Calculated properties

Calculations on Cs₂InSb in P2₁/m (+0.5% axial strain in the [010] direction) with revTPSS yield a hole effective mass (harmonic mean over directions) of 1.244 m₀.

With SCAN+rVV10, we obtain for ordered PbSe₀.₅S₀.₅ in P4̄m2 a hole effective mass (harmonic mean over directions) of 0.544 m₀.

With LDA, we obtain for indium monosulfide in P6₃/mmc (under 2 GPa pressure) a hole effective mass (harmonic mean over directions) of 0.236 m₀.

Calculations on B₃Ba₂N₆NaSr₂ in Fmmm with AM05 yield a hole effective mass (harmonic mean over directions) of 0.781 m₀.

With TASK, we obtain for CdMgSe₃Zn in P6₃mc a hole effective mass (harmonic mean over directions) of 0.612 m₀ and a median photon energy hν for optical transitions of 7.452 eV.

Calculations on O₁₂Sc₆W in R3̄ (-1% axial strain in the [11̄00] direction) with r2SCAN yield a hole effective mass (harmonic mean over directions) of 1.144 m₀, a strain energy Es of 0.716 meV atom⁻¹ and an applied uniaxial stress (σ > 0 for tension) of -1.811 GPa.

With r2SCAN, we obtain for Cs₃FPo in Pm3̄m a hole effective mass (harmonic mean over directions) of 0.573 m₀, a Hill shear modulus of 10.04 GPa, an isotropic Young's modulus in the Voigt–Reuss–Hill (VRH) scheme of 25.18 GPa, a C11 of 33.02 GPa and a C12 of 9.04 GPa.

With rVV10, we obtain for C2H4N2O2 in P21/c (at 1.5 GPa) (remark: doubtful) a hole effective mass (harmonic mean over directions) of 2.633 m₀.

Calculations on LaBiH2I4 in C2/m with vdW-DF-C09 yield a hole effective mass (harmonic mean over directions) of 0.893 m₀.

Calculations on AgB₂LiS₄ in I4̄ with PBEsol yield a hole effective mass (harmonic mean over directions) of 0.975 m₀.

Calculations on AlC₃Ge₂NSi in Pm with r2SCAN yield a hole effective mass (harmonic mean over directions) of 0.547 m₀.

With r2SCAN, we obtain for Cl₄Cu₂Mg in Aem2 (under 1.5 GPa pressure) (remark: doubtful: this method may have relaxed the cell to another structure than the given one) a hole effective mass (harmonic mean over directions) of 1.810 m₀.

Calculations on rock-salt strontium oxide in Fm3̄m with optB86b-vdW yield a hole effective mass (harmonic mean over directions) of 0.837 m₀.

Calculations on barium hexafluoroplumbate in R3̄ with r2SCAN+D3(BJ) (remark: doubtful) yield a hole effective mass (harmonic mean over directions) of 4.496 m₀.

Calculations on F₄HLi₅ in R3̄m ((0001)-plane biaxial strain: +3%) with SG4 yield a hole effective mass (harmonic mean over directions) of 1.550 m₀, a strain energy Es of 5.345 meV atom⁻¹ and a half-trace of the in-plane stress tensor (compression negative) of 4.130 GPa.

With r2SCAN+rVV10+SOC, we obtain for K2Li2HfS4 in C2/m (+2.25% shear strain between [010] and [001]) (remark: doubtful) a hole effective mass (harmonic mean over directions) of 0.756 m₀.